Calculated properties

m-ZrO₂, Mg-for-Zr substitution, spin state with total moment 2 μB for defect charge +2 and 1 μB for defect charge +1
functional: DD-r²SCAN + one-dimensional multiphonon theory with HSE06 coupling
remark: the same atoms are lower as another defect; the host also self-traps holes; from an extrapolated curve; such values missed their lab check badly, and real capture can be far faster
hole capture cross-section σp at 300 K via direct multiphonon emission, defect charge q = +1 before capture: 5.2e-17 cm²

InGaZnO4 in P2/m, F on O's site next to interstitial F, with its cations ordered, on the O site with 2 Ga + 2 Zn neighbours at a mean 1.99 Å, net spin 1 μB at charge +1 and 0 μB at charge 0
functional: DD-r²SCAN + one-dimensional multiphonon theory with HSE06 coupling
remark: other routes probably dominate; such values missed their lab check badly, and real capture can be far faster
σn(T = 300 K) for direct multiphonon capture of an electron at a defect of charge +1: 2.1e-18 cm²

c-Si, interstitial Mn atom next to B at a substitutional site, spin state with total moment 5 μB for defect charge +1 and 4 μB for defect charge 0
functional: HSE06 + one-dimensional multiphonon theory
remark: from an extrapolated curve; other routes probably dominate; such values missed their lab check badly, and real capture can be far faster
σn(T = 300 K) for direct multiphonon capture of an electron at a defect of charge +1: 1.1e-16 cm²
σn(T = 150 K) for direct multiphonon capture of an electron at a defect of charge +1: 2.6e-17 cm²
σn(T = 450 K) for direct multiphonon capture of an electron at a defect of charge +1: 3.9e-16 cm²
electron capture coefficient Cn at 300 K by direct multiphonon capture, initial charge state +1: 2.3e-09 cm³/s
local Arrhenius activation energy of the electron-capture cross-section σn at about 300 K, trap charge +1 before capture: 0.07 eV

zircon-type HfSiO₄, Si antisite on the Hf site, spin state with total moment 0 μB for defect charge 0 and 1 μB for defect charge -1
functional: DD-r²SCAN + one-dimensional multiphonon theory with HSE06 coupling
remark: from an extrapolated curve; such values missed their lab check badly, and real capture can be far faster
σn(T = 300 K) for direct multiphonon capture of an electron at a defect of charge 0: 7.5e-16 cm²

MgO in #225, Cd-for-Mg substitution, spin state with total moment 1 μB for defect charge +1 and 0 μB for defect charge 0
functional: HSE06 + one-dimensional multiphonon theory
remark: such values missed their lab check badly, and real capture can be far faster
hole capture cross-section σp at 300 K via direct multiphonon emission, defect charge q = 0 before capture: 4.2e-18 cm²
hole capture cross-section σp at 150 K via direct multiphonon emission, defect charge q = 0 before capture: 5e-18 cm²
hole capture cross-section σp at 450 K via direct multiphonon emission, defect charge q = 0 before capture: 4.4e-18 cm²
hole capture coefficient Cp at 300 K by direct multiphonon capture, initial charge state 0: 3.3e-11 cm³/s
apparent activation energy Eσ for hole capture at charge 0, from the cross-section near 300 K: 0.00 eV

α-Al₂O₃ in #167, native Al interstitial, total magnetic moment 0 μB for q = -1 and 1 μB for q = -2, metastable configuration at q = -1
functional: HSE06 + one-dimensional multiphonon theory
remark: a lower electronic state was found; from an extrapolated curve; other routes probably dominate; such values missed their lab check badly, and real capture can be far faster
σn(T = 300 K) for direct multiphonon capture of an electron at a defect of charge -1: 3.2e-24 cm²
σn(T = 450 K) for direct multiphonon capture of an electron at a defect of charge -1: 9.3e-23 cm²
electron capture coefficient Cn at 300 K by direct multiphonon capture, initial charge state -1: 6.1e-17 cm³/s
local Arrhenius activation energy of the electron-capture cross-section σn at about 300 K, trap charge -1 before capture: 0.23 eV

tetragonal rutile SnO₂, Ir-for-Sn substitution, spin state with total moment 2 μB for defect charge +1 and 1 μB for defect charge 0
functional: r²SCAN + one-dimensional multiphonon theory with HSE06 coupling
remark: other routes probably dominate; depends on where the coupling is taken; such values missed their lab check badly, and real capture can be far faster
hole capture cross-section σp at 300 K via direct multiphonon emission, defect charge q = 0 before capture: 7.4e-20 cm²

3C-SiC, Co-for-Si substitution, spin state with total moment 0 μB for defect charge +1 and 1 μB for defect charge 0
functional: DD-r²SCAN + one-dimensional multiphonon theory with HSE06 coupling
remark: a lower electronic state was found; such values missed their lab check badly, and real capture can be far faster
hole capture cross-section σp at 300 K via direct multiphonon emission, defect charge q = 0 before capture: 2.1e-17 cm²

wurtzite ZnO in #186, Zn vacancy next to an In-for-Zn substitution, spin state with total moment 1 μB for defect charge 0 and 0 μB for defect charge -1
functional: HISS + one-dimensional multiphonon theory with HSE06 coupling
remark: such values missed their lab check badly, and real capture can be far faster
σn(T = 300 K) for direct multiphonon capture of an electron at a defect of charge 0: 2.8e-19 cm²

low quartz (SiO₂), interstitial Cu atom next to a C-for-O substitution, total magnetic moment 1 μB for q = -2 and 0 μB for q = -3, metastable configuration at q = -3
functional: HISS + one-dimensional multiphonon theory with HSE06 coupling
remark: one charge is never the lowest (negative U); an unsure charge correction; the repulsion is overstated; such values missed their lab check badly, and real capture can be far faster
σn(T = 300 K) for direct multiphonon capture of an electron at a defect of charge -2: 7.9e-24 cm²

Cu₂O in #224, interstitial H atom, total magnetic moment 0 μB for q = +1 and 1 μB for q = 0, metastable configuration at q = +1
functional: DD-r²SCAN + one-dimensional multiphonon theory with HSE06 coupling
remark: other routes probably dominate; depends on where the coupling is taken; such values missed their lab check badly, and real capture can be far faster
hole capture cross-section σp at 300 K via direct multiphonon emission, defect charge q = 0 before capture: 1.3e-19 cm²

cubic ZnS, Au-for-Zn substitution, spin state with total moment 1 μB for defect charge 0 and 0 μB for defect charge -1
functional: HISS + one-dimensional multiphonon theory with HSE06 coupling
remark: from an extrapolated curve; other routes probably dominate; such values missed their lab check badly, and real capture can be far faster
hole capture cross-section σp at 300 K via direct multiphonon emission, defect charge q = -1 before capture: 7.3e-22 cm²

bixbyite In₂O₃ in #206, Pd-for-In substitution, 6-fold O-coordinated In site, mean distance 2.18 Å, total magnetic moment 0 μB for q = +1 and 1 μB for q = 0
functional: HSE06 + one-dimensional multiphonon theory
remark: the host also self-traps holes; such values missed their lab check badly, and real capture can be far faster
hole capture cross-section σp at 300 K via direct multiphonon emission, defect charge q = 0 before capture: 7.3e-19 cm²
hole capture cross-section σp at 150 K via direct multiphonon emission, defect charge q = 0 before capture: 1.7e-19 cm²
hole capture cross-section σp at 450 K via direct multiphonon emission, defect charge q = 0 before capture: 2.8e-18 cm²
hole capture coefficient Cp at 300 K by direct multiphonon capture, initial charge state 0: 3.8e-12 cm³/s
apparent activation energy Eσ for hole capture at charge 0, from the cross-section near 300 K: 0.08 eV

hexagonal GaN, Li-for-Ga substitution next to a Ge-for-Ga substitution, spin state with total moment 1 μB for defect charge 0 and 0 μB for defect charge -1
functional: DD-r²SCAN + one-dimensional multiphonon theory with HSE06 coupling
remark: the carrier changes its orbital on the way; from an extrapolated curve; such values missed their lab check badly, and real capture can be far faster
hole capture cross-section σp at 300 K via direct multiphonon emission, defect charge q = -1 before capture: 9.6e-15 cm²

c-BN, native N interstitial, spin state with total moment 2 μB for defect charge +1 and 1 μB for defect charge 0
functional: r²SCAN + one-dimensional multiphonon theory with HSE06 coupling
remark: the carrier changes its orbital on the way; such values missed their lab check badly, and real capture can be far faster
hole capture cross-section σp at 300 K via direct multiphonon emission, defect charge q = 0 before capture: 3.6e-16 cm²

α-quartz GeO₂ in #152, Y-for-Ge substitution, spin state with total moment 2 μB for defect charge +1 and 1 μB for defect charge 0
functional: HISS + one-dimensional multiphonon theory with HSE06 coupling
remark: it has rearranged away from the named sites; the same atoms are lower as another defect; the spin is unsure; a real capture probably passes through an excited state; one vibration describes it poorly; from an extrapolated curve; near or past the s-wave limit, so it only shows fast capture; such values missed their lab check badly, and real capture can be far faster
hole capture cross-section σp at 300 K via direct multiphonon emission, defect charge q = 0 before capture: 5e-15 cm²